When sulfur-site chlorine in AgCu2TiS4 (space group I-42m, No. 121) (1/16 substitution) is calculated with optPBE-vdW, the average DOS within approximately ±0.4 eV of the Fermi level is 0.602 states/eV per atom.
When a neutral rhodium-on-niobium antisite in NbRh5Si (space group P4/mmm, No. 123) (simulation box of 28 atoms) is calculated with HSE, the average DOS within approximately ±0.4 eV of the Fermi level is 0.618 states/eV per atom.
When a neutral N interstitial in Zr4AsN2S (space group P-6m2) (32-atom cell) is calculated with GGA-PBEsol, the average DOS within approximately ±0.4 eV of the Fermi level is 0.379 states/eV per atom.
When selenium-site bromine (site 1 of 2) in Y8Ge3TeSe4 (space group R-3m, No. 166) (1/8 substitution) is calculated with LDA, the average DOS within approximately ±0.4 eV of the Fermi level is 0.300 states/eV per atom.
We ran HSE on a neutral vacant indium site (site 1 of 2) in Ag12CuIn3 (space group P4/mmm, No. 123) (simulation box of 32 atoms) and found that its average DOS within approximately ±0.4 eV of the Fermi level is 0.253 states/eV per atom.
We ran r²SCAN+SOC on SnGe (space group P-1) and found that its average DOS within approximately ±0.4 eV of the Fermi level is 0.047 states/eV per atom.
We ran GGA-PBEsol on cobalt-site antimony (next to 3 B) in τ-Co23B6 (1/23 substitution) and found that its average DOS within approximately ±0.4 eV of the Fermi level is 1.092 states/eV per atom, its spin polarization near the Fermi level is -49.20 %, its net spin magnetization integrated over the cell is 24.77 μB and its maximum site-projected spin moment is 1.996 μB.
We ran r²SCAN on MgTa3B8 (space group P6/mmm) and found that its average DOS within approximately ±0.4 eV of the Fermi level is 0.225 states/eV per atom.
When TiNbN2 (space group P2/m, No. 10) is calculated with TPSS, the average DOS within approximately ±0.4 eV of the Fermi level is 0.436 states/eV per atom.
We ran LDA on a neutral palladium-on-magnesium antisite (8-fold site) in Mg3ZrPd4 (space group P4/mmm, No. 123) (simulation box of 32 atoms) and found that its average DOS within approximately ±0.4 eV of the Fermi level is 0.522 states/eV per atom.
We ran r²SCAN+rVV10 on Sc2HfZr2Co2 (space group P1) and found that its average DOS within approximately ±0.4 eV of the Fermi level is 1.071 states/eV per atom.
We ran GGA-PBEsol on Au substituting for Co in Mn2CoGe (space group F-43m) (1 in 8) and found that its average DOS within approximately ±0.4 eV of the Fermi level is 0.804 states/eV per atom, its spin polarization near the Fermi level is 63.42 %, its net spin magnetization integrated over the cell is 26 μB and its maximum site-projected spin moment is 2.707 μB.
When the neutral boron interstitial in NaBa2Ta3O9 (space group P-3m1, No. 164) (simulation box of 30 atoms) is calculated with HSE, the average DOS within approximately ±0.4 eV of the Fermi level is 0.152 states/eV per atom.
When a neutral Cu vacancy (site 1 of 2) in AuCu6In (space group P-6m2) (24-atom cell) is calculated with r²SCAN, the average DOS within approximately ±0.4 eV of the Fermi level is 0.279 states/eV per atom.
We ran r²SCAN+rVV10 on chromium-site molybdenum in La2Cr2C3 (space group C2/m, No. 12) (1/8 substitution) and found that its average DOS within approximately ±0.4 eV of the Fermi level is 0.619 states/eV per atom.
When a neutral Ge vacancy in Mg3Rh3Ge (space group R-3m) (28-atom cell) is calculated with OFR2, the average DOS within approximately ±0.4 eV of the Fermi level is 0.304 states/eV per atom.
We ran HSEsol on Sc2Pd4ZnIn (space group R-3m, No. 166) and found that its average DOS within approximately ±0.4 eV of the Fermi level is 0.409 states/eV per atom.
We ran LAK on Ga substituting for Si in NaAlSi (space group P4/nmm) (1 in 8) and found that its average DOS within approximately ±0.4 eV of the Fermi level is 0.124 states/eV per atom.
When SrSc2FeO6 (space group R-3, No. 148) is calculated with OFR2, the average DOS within approximately ±0.4 eV of the Fermi level is 0.231 states/eV per atom, the spin polarization near the Fermi level is -97.65 % and the maximum site-projected spin moment is 1.810 μB.
We ran GGA-PBEsol on a neutral vacant gallium site in Ni9Ga2As (space group P4/mmm, No. 123) (simulation box of 48 atoms) and found that its average DOS within approximately ±0.4 eV of the Fermi level is 0.970 states/eV per atom, its spin polarization near the Fermi level is -19.60 %, its net spin magnetization integrated over the cell is 6.452 μB and its maximum site-projected spin moment is 0.357 μB.
When a neutral vacant titanium site in Ta2TiC3 (space group P-3m1, No. 164) (simulation box of 48 atoms) is calculated with HSE, the average DOS within approximately ±0.4 eV of the Fermi level is 0.213 states/eV per atom.
We ran HSE on the neutral hydrogen interstitial in WMo2AlN4 (space group P3m1, No. 156) (simulation box of 32 atoms) and found that its average DOS within approximately ±0.4 eV of the Fermi level is 0.365 states/eV per atom.
We ran r²SCAN on palladium-site indium (next to 6 Pd, 1 Pt and 5 Sb) in PtPd3Sb (space group C2/m, No. 12) (1/18 substitution) and found that its average DOS within approximately ±0.4 eV of the Fermi level is 0.579 states/eV per atom.
When titanium-site tungsten (14-fold site) in Ti3MnRh2 (space group P4/mmm, No. 123) (1/12 substitution) is calculated with r²SCAN+SOC, the average DOS within approximately ±0.4 eV of the Fermi level is 0.818 states/eV per atom.
When a neutral cobalt-on-chromium antisite in V4CrCo (space group P4/mmm, No. 123) (simulation box of 24 atoms) is calculated with r²SCAN, the average DOS within approximately ±0.4 eV of the Fermi level is 1.037 states/eV per atom.
We ran vdW-DF2 on a neutral vacant nickel site (site 1 of 3) in La2Ni4AuSb3 (space group P-4m2, No. 115) (simulation box of 30 atoms) and found that its average DOS within approximately ±0.4 eV of the Fermi level is 0.586 states/eV per atom.
We ran HSE on Ca4AlSn3 (space group C2/c) and found that its average DOS within approximately ±0.4 eV of the Fermi level is 0.187 states/eV per atom.
We ran BEEF-vdW on cobalt-site germanium in B2 CoAl (1/16 substitution) and found that its average DOS within approximately ±0.4 eV of the Fermi level is 0.532 states/eV per atom, its spin polarization near the Fermi level is 5.59 %, its net spin magnetization integrated over the cell is 2.049 μB and its maximum site-projected spin moment is 0.333 μB.
When selenium-site antimony (next to 3 Cu and 1 Si) in Cu2SiSe3 (space group Imm2, No. 44) (1/15 substitution) is calculated with LDA, the average DOS within approximately ±0.4 eV of the Fermi level is 0.212 states/eV per atom.
We ran HSE on Nb3Mo2Co (space group P4/mmm, No. 123) and found that its average DOS within approximately ±0.4 eV of the Fermi level is 0.570 states/eV per atom.
When Hf2Zr6ON (space group Fm-3m, No. 225) is calculated with GGA-PBEsol, the average DOS within approximately ±0.4 eV of the Fermi level is 0.804 states/eV per atom, the polycrystalline shear modulus in the Voigt-Reuss-Hill approximation is 77.21 GPa, the Hill-averaged Young's modulus is 196.5 GPa, the maximum zone-centre vibrational frequency of the computational cell is 543.3 cm-1, the ΔH_mix relative to HfZr3O (Pm-3m) and HfZr3N (Pm-3m) is -11.05 meV/atom and the Poisson's ratio (Voigt–Reuss–Hill average) is 0.273.
When HfZr2Sc3CoBi2 (space group Amm2) is calculated with r²SCAN+rVV10, the average DOS within approximately ±0.4 eV of the Fermi level is 0.789 states/eV per atom and the ΔH_mix relative to Hf4Zr2CoBi2 (Amm2) and Zr2Sc4CoBi2 (Amm2) is 44.46 meV/atom.